Simulation summary

Task: estimate the OFR2 result for Ti$_4$FeAl$_5$ in P4/mmm.
Answer: reflectance (589 nm) 51.21 %, refractive index at 589 nm 3.260, extinction coefficient k at 589 nm 2.929, refractive index at 193 nm 1.846 and extinction coefficient k at 193 nm 2.614